DFT results

At the GGA-PBEsol level, orthorhombic O4 Si1 Sn1 (space group Cmmm) shows a volume of 10.0 Å³ per atom.
At the rSCAN level, orthorhombic As1 In3 N1 P1 (space group Imm2) shows a theoretical band gap of 0.00 eV.
At the PBE+D3(BJ) level, monoclinic Ga5 In1 S2 Se4 (space group Cm) (+1.2% biaxial strain in the (100) plane) shows a hole mass (harmonic mean over directions) of 0.242 m_e, an energy relative to the unstrained cell of 1.068 meV/atom and a mean in-plane stress, positive in tension of 0.605 GPa.
At the PBE+D3(BJ) level, trigonal Ga1 In3 Se4 (space group P3m1) (+1% uniaxial strain along [0001], other dimensions held) shows a hole mass (harmonic mean over directions) of 0.140 m_e.
According to HSE06@PBE, monoclinic Ge1 Si2 (space group C2/m) (+3% uniaxial strain along [100]) has a theoretical band gap of 0.81 eV.
According to LAK, hexagonal C1 Hf1 Mo1 N1 (space group P-6) has a density of states within about 0.4 eV of the Fermi level of 0.279 states/eV per atom.
At the PET-OMAD-S (machine-learned potential) level, monoclinic Ga2 N5 Sc3 (space group C2/m) shows a volume of 10.5 Å³ per atom.
According to MACE-MPA-0 (machine-learned potential), monoclinic Mg1 O3 Zn2 (space group C2/m) (-1.5% biaxial strain in the (001) plane) has an energy relative to the unstrained cell of 4.805 meV/atom and a mean in-plane stress, positive in tension of -5.219 GPa.
According to GGA-PBEsol, rhombohedral Al1 Bi2 O6 Sc1 (space group R3) has a hole mass (harmonic mean over directions) of 1.078 m_e.
According to GGA-PBEsol, Ba3Sn2O7 (space group I4/mmm) has a mean electron effective mass of 0.34 electron masses.
According to GGA-PBEsol, a two-dimensional (2D) nanosheet of As2 Bi2 Se1 Te5 (on the lattice of Bi2Sb2SeTe5) (remark: doubtful) has an ionization potential of 5.06 eV.
According to PET-OMAD-S (machine-learned potential), monoclinic C3 Ta2 Zr1 (space group P2/m) has an energy relative to the P21/m order of 15.81 meV/atom.